1. perovskite CaHfS<sub>3</sub>: r2SCAN meta-GGA net magnetic moment 0.00 μB per atom
2. ScSbO<sub>4</sub> (#109): r2SCAN meta-GGA net magnetic moment 0.00 μB per atom
3. ErOsSi (#62): r2SCAN meta-GGA (remark: 4f moments left out) net magnetic moment 0.00 μB per atom
4. Ca<sub>3</sub>Cu<sub>7</sub>Al<sub>2</sub> (#166): r2SCAN meta-GGA net magnetic moment 0.00 μB per atom
5. double perovskite Sr<sub>2</sub>InTaO<sub>6</sub>: r2SCAN meta-GGA net magnetic moment 0.00 μB per atom
6. LiCuO<sub>2</sub> (#12): r2SCAN+rVV10 net magnetic moment 0.00 μB per atom
7. InRh<sub>3</sub>V<sub>4</sub>O<sub>16</sub> (#10): r2SCAN meta-GGA net magnetic moment 0.00 μB per atom
8. anti-K2NiF4-type Ba<sub>4</sub>Bi<sub>2</sub>O: r2SCAN+rVV10 net magnetic moment 0.00 μB per atom
9. Ba2ZnF6 (Cmce): r2SCAN meta-GGA net magnetic moment 0.00 μB per atom
10. Nb<sub>4</sub>CuSiSb<sub>2</sub> (#140): r2SCAN meta-GGA net magnetic moment 0.00 μB per atom
11. La<sub>3</sub>Mg<sub>3</sub>Ni<sub>2</sub>Au (#189): r2SCAN meta-GGA net magnetic moment 0.00 μB per atom
12. Tl<sub>2</sub>PdF<sub>4</sub> (#123): r2SCAN meta-GGA net magnetic moment 0.00 μB per atom
13. CsCu3Au6 (P-31m): DFT (PBE) net magnetic moment 0.00 μB per atom
14. W2O5Cl2 (C2/m): r2SCAN+D4 net magnetic moment 0.00 μB per atom
15. Tb2Ni2Cd3 (Cmmm): r2SCAN meta-GGA (remark: 4f moments left out) net magnetic moment 0.00 μB per atom
16. Ba5P3Cl (P63/mcm): r2SCAN+rVV10 net magnetic moment 0.00 μB per atom